Computed values

According to DFT (r2SCAN), BaCe₂NpN₅ in Immm, #71 has a net spin moment of 0.00 μB per atom.
According to DFT (r2SCAN), Eu₂BN₂I in R3̄m, #166 has a net spin moment of 2.33 μB per atom.
At the DFT (r2SCAN) level, La₂CoAgZn in P4/mmm, #123 shows a net spin moment of 0.00 μB per atom.
According to DFT (r2SCAN), YPaPu₂N₄ in P2/m, #10 has a net spin moment of 0.00 μB per atom.
At the r2SCAN+U level, CsHg2UI6 in R-3 shows a net spin moment of 0.00 μB per atom.
At the DFT (r2SCAN) level, NiIrZnGa in F4̄3m, #216 shows a net spin moment of 0.03 μB per atom.
At the DFT (r2SCAN) level, ZrTiMn4 in R3m shows a net spin moment of 0.66 μB per atom.
At the DFT (r2SCAN) level, Li₂Mn₂As₂H in I4/mmm, #139 shows a net spin moment of 0.00 μB per atom.
At the DFT (r2SCAN) level, Li₃Pa₃ZrSe₈ in R3̄m, #166 shows a net spin moment of 0.00 μB per atom.
According to r2SCAN+U, Ba₃BiPu₂O₉ in Cm, #8 has a net spin moment of 0.00 μB per atom.
According to DFT (r2SCAN), MnZn₂Ga in I4/mmm, #139 has a net spin moment of 0.00 μB per atom.
At the r2SCAN+rVV10 level, CsFe2Se3 in Cmcm shows a net spin moment of 0.00 μB per atom.
According to r2SCAN+U, Li₃NiIn₂O₆ in C2/m, #12 has a net spin moment of 0.00 μB per atom.
At the r2SCAN+rVV10 level, Mn₅Te₈ in P3̄m1, #164 shows a net spin moment of 1.46 μB per atom.
According to r2SCAN+U, Cu3RuF8 in P21 has a net spin moment of 0.25 μB per atom.
At the r2SCAN+U+rVV10 level, monoclinic MnSO₃·3H₂O shows a net spin moment of 0.00 μB per atom.